Computed values

Calculations on Lu₂S₃O (Cm) with HSE yield a CBM effective mass of 0.68 mₑ.

Calculations on H4Mn2P2SO9 (P1) (middle pair) with vdW-DF-cx (remark: not the ground state) yield a total magnetic moment per cell of 16 Bohr magnetons and a largest local spin magnetic moment μ_spin of 3.591 Bohr magnetons.

With HISS, we obtain for a neutral Cu vacancy (site 3 of 3) in NiCu3 (C2/m) (32-atom cell) a N(E) within ~0.4 eV of EF of 0.219 states/eV per atom.

Calculations on Fe2CoPt5Ni4 (P1) with HSE yield a total magnetic moment per atom of 1.2 μB/atom.

Calculations on the neutral Rb vacancy (V_Rb) in CsRbCa₂Bi₂ (P4mm) (24-atom supercell) with r²SCAN yield a maximum change in position of a host atom of 0.108 Å.

With GGA-PBEsol, we obtain for the neutral O vacancy (V_O) (4-fold site) in BaMnS₂O₈ (P321) (36-atom supercell) a theoretical largest energy gap near the Fermi level of 2.267 eV and a theoretical HOMO-LUMO gap of 2.267 eV.

With GGA-PBEsol, we obtain for the (001) surface of AgAl (P21/m) (13.3 Å film) a work function φ of 4.4 eV.

With TM, we obtain for Ti₂MoIr₃Si₃ (Amm2) a N(E) within ~0.4 eV of EF of 0.701 states/eV per atom.

Calculations on SnTe (tin monotelluride) (P6₃/mmc) with mBEEF yield a N(E) within ~0.2 eV of EF of 0.184 states/eV per atom and an average vF of 6.566 10⁵ m/s.

Calculations on CdZnSi₂As₄ (I4̄) with r²SCAN yield a compression modulus of 73 GPa.

With HSE, we obtain for RbMgRhCl₆ (P312) an a-axis length of 6.313 Å and a c lattice constant of 7.451 Å.

With r²SCAN, we obtain for the (100) surface of Au3SbBi2 (Cmcm) (13.6 Å film) a specific surface energy of 0.5 J/m^2.

Calculations on Cu on the Pd site (Cu_Pd) in LaPdAl₁₁ (C2/m) (substitution level 1/4) with HISS yield a N(E) within ~0.4 eV of EF of 0.363 states/eV per atom.

With GGA-PBEsol, we obtain for L12 TbTl₃ (remark: not the ground state) a largest local spin magnetic moment μ_spin of 5.802 Bohr magnetons.

Calculations on the (100) surface of Cu2GaAsSe4 (I-42m) (11.4 Å film) with BEEF-vdW yield a work function φ of 5.8 eV.

With GGA-PBEsol, we obtain for O on the H site (O_H) in Cs₂LiMnH₆ (P3̄m1) (5.56% O substitution) (remark: doubtful) a theoretical largest energy gap near the Fermi level of 0.758 eV.

Calculations on V₄Ru₈Ga₃Si (Pmmm) with HLE17 yield a N(E) within ~0.4 eV of EF of 0.739 states/eV per atom.

With GGA-PBEsol, we obtain for a neutral Hf vacancy (next to 8 Hf and 4 In) in Hf6InAl (P4/mmm) (32-atom cell) a N(E) within ~0.4 eV of EF of 0.858 states/eV per atom.

Calculations on Ti₃Si₂ (P4/mbm) with HSE (remark: doubtful: it includes the strain energy of another functional's geometry) yield a heat of formation of -0.8 eV atom⁻¹.

Calculations on a neutral Au vacancy (next to 6 Au and 8 Sc) in Sc4Au3Ge (R-3m) (32-atom cell, from the pure elements) with HSE (remark: doubtful: it includes the strain energy of another functional's geometry) yield a formation energy of 2.2 eV.

When SnO2 (P42/mnm) is measured, the electron affinity is 4.8 eV. Calculations on the (101) facet of cassiterite (stannic oxide) (film thickness 10.7 Å) with HSE yield a CBM depth below vacuum of 6.0 eV.

Calculations on the (001) facet of VNbO₄ (I4₁/a) (film thickness 10.1 Å) with r²SCAN yield a total magnetic moment per atom of 0.3 μB/atom.

Calculations on neutral antisite Co on the Ta sublattice (Co_Ta) in TaCo₂B₄ (Immm) (35-atom supercell) with GGA-PBEsol yield a mean outward relaxation of the nearest neighbours around the defect of -0.030 Å and a maximum change in position of a host atom of 0.037 Å.

With HSE, we obtain for the (001) facet of Au₈CuIn₂ (Immm) (film thickness 17.7 Å) a N(E) within ~0.2 eV of EF of 0.279 states/eV per atom.

Calculations on TiMo₃ (P2₁/m) with DFT-LDA (remark: doubtful: it includes the strain energy of another functional's geometry) yield a heat of formation of -0.1 eV atom⁻¹.

With r²SCAN+SOC, we obtain for neutral antisite Hg on the Se sublattice (Hg_Se) (site 2 of 3) in Hg₂Zn₃Se₅ (Cm) (vs. pure elements, 30 atoms/cell) (remark: doubtful: it includes the strain energy of another functional's geometry) a formation energy of 2.4 eV.

With GGA-PBEsol, we obtain for SnNi2Se2S (C2/m) a mean bond length at the Se site for 3-fold coordination of 2.366 Å and a mean bond length at the S site for 3-fold coordination of 2.248 Å.

With SCAN+rVV10, we obtain for the (110) facet of VCrRuGa (F4̄3m) (film thickness 4.2 Å) (remark: doubtful) a N(E) within ~0.2 eV of EF of 0.650 states/eV per atom, a spin polarization near EF of -21.99 % and a largest local spin magnetic moment μ_spin of 3.273 Bohr magnetons.

Calculations on the (100) facet of SnTaO₃ (C2) (film thickness 5.2 Å) with r²SCAN+D3(BJ)-ATM yield an ionization potential of 5.7 eV.

With GGA-PBEsol, we obtain for Ga on the Ge site (Ga_Ge) (site 3 of 3) in Ge₃Si (Pmc2₁) (substitution level 1/24) a substitutional energy of 0.3 eV.

With GGA-PBEsol, we obtain for La₄Pt₃Au (Pm3̄m) a N(E) within ~0.4 eV of EF of 0.487 states/eV per atom.

With r²SCAN, we obtain for the (100) facet of BaAgSi (Immm) (film thickness 8.9 Å) a specific surface energy of 0.8 J/m^2.